When PbSnO2Se (I4mm) is calculated with GGA-PBEsol, the DOS within ~0.2 eV of EF is 0.411 states/eV per atom. When silver gold gallium oxide (AgAuGa2O4) (P-6m2) is calculated with revPBE (remark: doubtful), the DOS within ~0.2 eV of EF is 0.039 states/eV per atom. We ran optB88-vdW on zirconium molybdenum nitride (ZrMoN2) (R-3m) and found that its DOS within ~0.2 eV of EF is 0.558 states/eV per atom. We ran GGA-PBE on intermetallic Fe4CoPtNi4 (Pm) ((001)-plane biaxial strain: +4.5%, cell clamped out of plane) and found that its DOS within ~0.2 eV of EF is 0.956 states/eV per atom, its near-EF spin polarization is -62.27 %, its highest spin magnetic moment among all atomic sites is 2.921 Bohr magnetons and its mean in-plane stress (negative in compression) is 15.78 GPa. We ran DFT-LDA on tin monosulfide (P63/mmc) and found that its DOS within ~0.2 eV of EF is 0.197 states/eV per atom, its ⟨vF⟩ is 6.667 10⁵ m/s and its ΔE (vs. Cmcm phase) is 98.40 meV/atom. When CoNiGeSi (P21) (-2.4% uniaxial strain along [100]) is calculated with GGA-PBE, the DOS within ~0.2 eV of EF is 0.471 states/eV per atom, the E_strained − E_unstrained is 4.081 meV/atom and the uniaxial tensile stress (negative in compression) is -4.579 GPa. We ran r2SCAN meta-GGA on AgIn2 (I4/mmm) (at 0.5 GPa) and found that its DOS within ~0.2 eV of EF is 0.407 states/eV per atom and its ⟨vF⟩ is 12.04 10⁵ m/s. We ran GGA-PBEsol on rubidium silver manganese fluoride (Rb2AgMnF6) (Fm-3m) (-1.6% uniaxial deformation along [111]) and found that its DOS within ~0.2 eV of EF is 0.212 states/eV per atom, its near-EF spin polarization is 100 %, its highest spin magnetic moment among all atomic sites is 3.333 Bohr magnetons, its E_strained − E_unstrained is 0.557 meV/atom and its uniaxial tensile stress (negative in compression) is -0.683 GPa. When intermetallic CuNi (P4/mmm) is calculated with GGA-PBE, the DOS within ~0.2 eV of EF is 0.912 states/eV per atom, the near-EF spin polarization is -58.60 % and the highest spin magnetic moment among all atomic sites is 0.617 Bohr magnetons. We ran DFT-LDA on GeSb2Se2Te2 (R-3m) (+1.5% biaxial strain in the (0001) plane) and found that its DOS within ~0.2 eV of EF is 0.125 states/eV per atom, its E_strained − E_unstrained is 2.675 meV/atom and its mean in-plane stress (negative in compression) is 1.100 GPa. When HfSSe (P-6m2) is calculated with r²SCAN+rVV10 (remark: doubtful), the DOS within ~0.2 eV of EF is 0.072 states/eV per atom. We ran DFT-LDA on intermetallic W3Ta2 (Fmmm) and found that its DOS within ~0.2 eV of EF is 0.581 states/eV per atom. When LiPt7 (Fm-3m) is calculated with GGA-PBE, the DOS within ~0.2 eV of EF is 1.060 states/eV per atom. We ran GGA-PBEsol on intermetallic SnBi (I-4m2) ((100)-plane biaxial strain: +1.2%) and found that its DOS within ~0.2 eV of EF is 0.545 states/eV per atom, its ⟨vF⟩ is 11.08 10⁵ m/s, its E_strained − E_unstrained is 0.940 meV/atom and its mean in-plane stress (negative in compression) is 0.180 GPa. When CaCdO2 (P4/mmm) is calculated with vdW-DF-cx (remark: doubtful: the k-mesh, or the interpolation on it, may be too coarse), the DOS within ~0.2 eV of EF is 0.086 states/eV per atom. We ran LDA (VWN) on gadolinium cobalt boride (GdCo3B2) (P6/mmm) and found that its DOS within ~0.2 eV of EF is 0.558 states/eV per atom, its near-EF spin polarization is -1.99 % and its highest spin magnetic moment among all atomic sites is 6.902 Bohr magnetons.